Computed values

Crystal & Space group & Case & Functional & Remark & Result \\
\hline
ZnSe (zinc selenide) & F-43m & 30° partial dislocation of Shockley type, Burgers vector 1/6⟨112⟩, line along ⟨110⟩, glide plane (111), lowest core structure found, dipole array with cores 19 Å apart & r2SCAN & the same calculation in HSE06 missed its lab check & highest occupied electronic state of the two cores, referenced to the bulk valence band edge (bulk E$_{g}$ = 1.88 eV) 0.57 eV; lowest empty electronic level of the two cores, referenced to the bulk E$_{v}$ (E$_{g}$,bulk = 1.88 eV) 1.77 eV \\
AlN & P63mc & threading edge (a-type) dislocation, Burgers vector 1/3⟨11-20⟩, line along [0001], glide plane (1-100), lowest core structure found, dipole array with cores 16 Å apart & r2SCAN & the same calculation in HSE06 missed its lab check & highest occupied electronic state of the two cores, referenced to the bulk valence band edge (bulk E$_{g}$ = 4.91 eV) 0.56 eV; lowest empty electronic level of the two cores, referenced to the bulk E$_{v}$ (E$_{g}$,bulk = 4.91 eV) 3.81 eV \\
AlAs & F-43m & Lomer edge dislocation, Burgers vector 1/2⟨110⟩, line along ⟨110⟩, glide plane (001), core structure: 5/7 ring, dipole array with cores 20 Å apart & r2SCAN & the same calculation in HSE06 missed its lab check; the crystal between the cell's cores is strongly sheared & highest occupied electronic state of the two cores, referenced to the bulk valence band edge (bulk E$_{g}$ = 1.81 eV) 0.64 eV; lowest empty electronic level of the two cores, referenced to the bulk E$_{v}$ (E$_{g}$,bulk = 1.81 eV) 1.54 eV \\
GaAs (gallium arsenide) & F-43m & interstitial Frank partial, Burgers vector 1/3⟨111⟩, line along ⟨110⟩, fault plane (111), core structure: 5/7 ring, with every atom fourfold, dipole array with cores 20 Å apart & r2SCAN & the same calculation in HSE06 missed its lab check; the cell has little or no gap, so it may not be converged; bands overlap or are partly filled & highest occupied electronic state of the two cores, referenced to the bulk valence band edge (bulk E$_{g}$ = 0.96 eV) 0.54 eV; lowest empty electronic level of the two cores, referenced to the bulk E$_{v}$ (E$_{g}$,bulk = 0.96 eV) 0.58 eV \\
InAs (indium arsenide) & F-43m & vacancy-type Frank partial dislocation, Burgers vector 1/3⟨111⟩, line along ⟨110⟩, fault plane (111), lowest core structure found, dipole array with cores 16 Å apart & HSE06 on r²SCAN geometries & this method missed its lab check; the cell has little or no gap, so it may not be converged & highest occupied electronic state of the two cores, referenced to the bulk valence band edge (bulk E$_{g}$ = 0.36 eV) 0.40 eV; lowest empty electronic level of the two cores, referenced to the bulk E$_{v}$ (E$_{g}$,bulk = 0.36 eV) 0.54 eV \\
InN & P63mc & basal 90° Shockley partial, Burgers vector 1/3⟨1-100⟩, line along ⟨11-20⟩, glide plane (0001), core structure: glide set, with the double-period reconstruction, dipole array with cores 17 Å apart & r2SCAN & the same calculation in HSE06 missed its lab check; the cell has little or no gap, so it may not be converged; bands overlap or are partly filled & highest occupied electronic state of the two cores, referenced to the bulk valence band edge (bulk E$_{g}$ = 0.08 eV) 0.89 eV; lowest empty electronic level of the two cores, referenced to the bulk E$_{v}$ (E$_{g}$,bulk = 0.08 eV) 0.88 eV \\
ZnTe (zinc telluride) & F-43m & 90° partial dislocation of Shockley type, Burgers vector 1/6⟨112⟩, line along ⟨110⟩, glide plane (111), core structure: glide set, unreconstructed, dipole array with cores 20 Å apart & dielectric-dependent r²SCAN hybrid on r²SCAN geometries & the same calculation in HSE06 missed its lab check & highest occupied electronic state of the two cores, referenced to the bulk valence band edge (bulk E$_{g}$ = 2.5 eV) 1.25 eV; lowest empty electronic level of the two cores, referenced to the bulk E$_{v}$ (E$_{g}$,bulk = 2.5 eV) 2.18 eV \\
BAs & F-43m & Frank partial of interstitial type, Burgers vector 1/3⟨111⟩, line along ⟨110⟩, fault plane (111), core structure: 5/7 ring, with every atom fourfold, dipole array with cores 17 Å apart & dielectric-dependent r²SCAN hybrid on r²SCAN geometries & the same calculation in HSE06 missed its lab check; the cell has little or no gap, so it may not be converged; an electronic state is unsure & highest occupied electronic state of the two cores, referenced to the bulk valence band edge (bulk E$_{g}$ = 1.9 eV) 0.16 eV; lowest empty electronic level of the two cores, referenced to the bulk E$_{v}$ (E$_{g}$,bulk = 1.9 eV) 0.56 eV \\
SiC & P63mc & basal 90° Shockley partial, 4H polytype, Burgers vector 1/3⟨1-100⟩, line along ⟨11-20⟩, glide plane (0001), core structure: glide set, with the single-period reconstruction, dipole array with cores 19 Å apart & dielectric-dependent r²SCAN hybrid on r²SCAN geometries & the same calculation in HSE06 missed its lab check & highest occupied electronic state of the two cores, referenced to the bulk valence band edge (bulk E$_{g}$ = 3.51 eV) 0.52 eV; lowest empty electronic level of the two cores, referenced to the bulk E$_{v}$ (E$_{g}$,bulk = 3.51 eV) 2.94 eV \\
Si (silicon) & Fd-3m & 90° partial dislocation of Shockley type, Burgers vector 1/6⟨112⟩, line along ⟨110⟩, glide plane (111), core structure: glide set, with the double-period reconstruction, dipole array with cores 19 Å apart & dielectric-dependent r²SCAN hybrid on r²SCAN geometries & the same calculation in HSE06 missed its lab check & energy of the highest occupied state above the bulk valence band maximum, for a bulk band gap of 1.14 eV 0.08 eV; lowest unoccupied state above the bulk valence band maximum, for a bulk band gap of 1.14 eV 0.96 eV \\
AlP & F-43m & perfect 60° dislocation, Burgers vector 1/2⟨110⟩, line along ⟨110⟩, glide plane (111), core structure: shuffle set, with a fivefold column, dipole array with cores 18 Å apart & HSE06 on r²SCAN geometries & this method missed its lab check & highest occupied electronic state of the two cores, referenced to the bulk valence band edge (bulk E$_{g}$ = 2.28 eV) 0.87 eV; lowest empty electronic level of the two cores, referenced to the bulk E$_{v}$ (E$_{g}$,bulk = 2.28 eV) 1.37 eV \\
ZnS (zinc sulfide) & F-43m & interstitial Frank partial, Burgers vector 1/3⟨111⟩, line along ⟨110⟩, fault plane (111), lowest core structure found, dipole array with cores 19 Å apart & dielectric-dependent r²SCAN hybrid on r²SCAN geometries & the same calculation in HSE06 missed its lab check & highest occupied electronic state of the two cores, referenced to the bulk valence band edge (bulk E$_{g}$ = 3.95 eV) 0.98 eV; lowest empty electronic level of the two cores, referenced to the bulk E$_{v}$ (E$_{g}$,bulk = 3.95 eV) 3.68 eV \\
GaN (gallium nitride) & P6$_{3}$mc & 1/6⟨20-23⟩ partial dislocation, Burgers vector 1/6⟨2-203⟩, line along ⟨11-20⟩, fault plane (0001), core structure: 5/7 ring, with every atom fourfold, dipole array with cores 16 Å apart & r2SCAN & the same calculation in HSE06 missed its lab check & highest occupied electronic state of the two cores, referenced to the bulk valence band edge (bulk E$_{g}$ = 2.37 eV) 1.65 eV; lowest empty electronic level of the two cores, referenced to the bulk E$_{v}$ (E$_{g}$,bulk = 2.37 eV) 2.06 eV \\
AlSb (aluminum antimonide) & F-43m & 30° partial dislocation of Shockley type, Burgers vector 1/6⟨112⟩, line along ⟨110⟩, glide plane (111), core structure: glide set, with its core atoms paired along the line, dipole array with cores 21 Å apart & r2SCAN & the same calculation in HSE06 missed its lab check & highest occupied electronic state of the two cores, referenced to the bulk valence band edge (bulk E$_{g}$ = 1.52 eV) 0.14 eV; lowest empty electronic level of the two cores, referenced to the bulk E$_{v}$ (E$_{g}$,bulk = 1.52 eV) 1.00 eV \\
BN (boron nitride) & F-43m & vacancy-type Frank partial dislocation, Burgers vector 1/3⟨111⟩, line along ⟨110⟩, fault plane (111), lowest core structure found, dipole array with cores 12 Å apart & dielectric-dependent r²SCAN hybrid on r²SCAN geometries & the same calculation in HSE06 missed its lab check; the cell has little or no gap, so it may not be converged; an electronic state is unsure; bands overlap or are partly filled & highest occupied electronic state of the two cores, referenced to the bulk valence band edge (bulk E$_{g}$ = 6.68 eV) 1.28 eV; lowest empty electronic level of the two cores, referenced to the bulk E$_{v}$ (E$_{g}$,bulk = 6.68 eV) 2.10 eV \\
GaP (gallium phosphide) & F-43m & 90° partial dislocation of Shockley type, Burgers vector 1/6⟨112⟩, line along ⟨110⟩, glide plane (111), core structure: glide set, with the double-period reconstruction, dipole array with cores 19 Å apart & dielectric-dependent r²SCAN hybrid on r²SCAN geometries & the same calculation in HSE06 missed its lab check & highest occupied electronic state of the two cores, referenced to the bulk valence band edge (bulk E$_{g}$ = 2.35 eV) 0.50 eV; lowest empty electronic level of the two cores, referenced to the bulk E$_{v}$ (E$_{g}$,bulk = 2.35 eV) 1.77 eV \\
ZnO (zinc oxide) & P6$_{3}$mc & threading screw dislocation (TSD), Burgers vector [0001], line along [0001], lowest core structure found, dipole array with cores 19 Å apart & HSE06 on r²SCAN geometries & this method missed its lab check; the double 6 ring is named only for its starting structure & energy of the highest occupied state above the bulk valence band maximum, for a bulk band gap of 2.54 eV 0.14 eV; lowest unoccupied state above the bulk valence band maximum, for a bulk band gap of 2.54 eV 2.42 eV \\
Ge (germanium) & Fd-3m & vacancy-type Frank partial dislocation, Burgers vector 1/3⟨111⟩, line along ⟨110⟩, fault plane (111), core structure: 5/7 ring, with every atom fourfold, dipole array with cores 17 Å apart & dielectric-dependent r²SCAN hybrid on r²SCAN geometries & the same calculation in HSE06 missed its lab check; the cell has little or no gap, so it may not be converged; an electronic state is unsure & energy of the highest occupied state above the bulk valence band maximum, for a bulk band gap of 0.59 eV 0.05 eV; lowest unoccupied state above the bulk valence band maximum, for a bulk band gap of 0.59 eV 0.15 eV \\
BP (boron phosphide) & F-43m & vacancy-type Frank partial dislocation, Burgers vector 1/3⟨111⟩, line along ⟨110⟩, fault plane (111), lowest core structure found, dipole array with cores 13 Å apart & HSE06 on r²SCAN geometries & this method missed its lab check & highest occupied electronic state of the two cores, referenced to the bulk valence band edge (bulk E$_{g}$ = 1.96 eV) 0.40 eV; lowest empty electronic level of the two cores, referenced to the bulk E$_{v}$ (E$_{g}$,bulk = 1.96 eV) 1.47 eV \\
C (carbon) & Fd-3m & undissociated 60° dislocation, Burgers vector 1/2⟨110⟩, line along ⟨110⟩, glide plane (111), core structure: glide set, with a 5/7 ring and its core atoms paired along the line, dipole array with cores 12 Å apart & HSE06 on r²SCAN geometries & this method missed its lab check & energy of the highest occupied state above the bulk valence band maximum, for a bulk band gap of 5.29 eV 0.05 eV; lowest unoccupied state above the bulk valence band maximum, for a bulk band gap of 5.29 eV 4.30 eV \\
CdTe (cadmium telluride) & F-43m & undissociated 60° dislocation, Burgers vector 1/2⟨110⟩, line along ⟨110⟩, glide plane (111), core structure: glide set, with a 5/7 ring and a single period, dipole array with cores 22 Å apart & r2SCAN & the same calculation in HSE06 missed its lab check & highest occupied electronic state of the two cores, referenced to the bulk valence band edge (bulk E$_{g}$ = 1.17 eV) 0.72 eV; lowest empty electronic level of the two cores, referenced to the bulk E$_{v}$ (E$_{g}$,bulk = 1.17 eV) 1.08 eV \\
GaSb (gallium antimonide) & F-43m & interstitial Frank partial, Burgers vector 1/3⟨111⟩, line along ⟨110⟩, fault plane (111), lowest core structure found, dipole array with cores 22 Å apart & HSE06 on r²SCAN geometries & this method missed its lab check; the cell has little or no gap, so it may not be converged; bands overlap or are partly filled & highest occupied electronic state of the two cores, referenced to the bulk valence band edge (bulk E$_{g}$ = 0.78 eV) 0.24 eV; lowest empty electronic level of the two cores, referenced to the bulk E$_{v}$ (E$_{g}$,bulk = 0.78 eV) 0.35 eV \\
InP (indium phosphide) & F-43m & full screw dislocation, Burgers vector 1/2⟨110⟩, line along ⟨110⟩, core structure: glide set, reconstructed with a double period, dipole array with cores 20 Å apart & r2SCAN & the same calculation in HSE06 missed its lab check & energy of the highest occupied state above the bulk valence band maximum, for a bulk band gap of 1.03 eV 0.13 eV; lowest unoccupied state above the bulk valence band maximum, for a bulk band gap of 1.03 eV 0.93 eV \\